DFT results

DFT (PBEsol) predicts that La<sub>2</sub>SSe<sub>2</sub> [Immm] has a shear modulus (Hill average) of 13.43 GPa, a Young's modulus (Hill average) of 36.66 GPa, a Poisson's ratio (Hill average) of 0.364, a longitudinal speed of sound in a polycrystal of 3.637 km/s and a transverse speed of sound in a polycrystal of 1.679 km/s.
MACE-MPA-0 (machine-learned potential) gives NiCaSi<sub>2</sub> [P6<sub>3</sub>/mmc] a shear modulus (Hill average) of 49.18 GPa, a Young's modulus (Hill average) of 125.3 GPa, an elastic constant C11 of 204.5 GPa, an elastic constant C12 of 94.80 GPa, an elastic constant C13 of 45.81 GPa and an elastic constant C33 of 110.0 GPa.
PET-OMat-S (machine-learned potential) predicts that Ba<sub>2</sub>GaSi<sub>5</sub>In<sub>2</sub> [Amm2] has a shear modulus (Hill average) of 20.78 GPa, a Young's modulus (Hill average) of 54.98 GPa, a highest zone-centre vibration of the computed cell of 262.9 cm⁻¹, an energy of mixing from BaGa3In and BaSi3In in the I4mm structure of 14.73 meV/atom, a Poisson's ratio (Hill average) of 0.323 and a longitudinal speed of sound in a polycrystal of 4.014 km/s.
PET-OMAD-S (machine-learned potential) predicts that GaB2NP2 [P3m1] has a shear modulus (Hill average) of 116.4 GPa, a Young's modulus (Hill average) of 281.2 GPa, an elastic constant C11 of 330.1 GPa, an elastic constant C12 of 76.30 GPa, an elastic constant C13 of 62.75 GPa and an elastic constant C33 of 380.0 GPa.